According to GGA-PBE, KBiO3 (R-3) has a formation energy of -1.19 eV/atom.

At the r²SCAN level, In2GaAl3SbAs5 (#8) shows a formation energy of -0.45 eV/atom.